DFT results

Task: estimate the HSE result for the (11-1) surface of Ge5Te4Se (C2/m) (ending in half a plane of Ge over Te, from the bulk band edges).
Answer: ionization energy 4.37 eV

Q: What does r2SCAN+rVV10 give for a (10-11)-oriented surface of CdRb4Br6 (R-3c) (terminated by Rb over Br, from the bulk band edges)?
A: The ionization energy is 6.33 eV.

Task: estimate the r²SCAN result for a (100)-oriented surface of UCd2O5 (C2/c) (terminated by O over Cd, from the bulk band edges).
Answer: ionization energy 6.54 eV

Q: What does HSE give for a (100)-oriented surface of CaBaSi (Pnma) (terminated by Ba over Ca, from the bulk band edges)?
A: The ionization energy is 2.11 eV.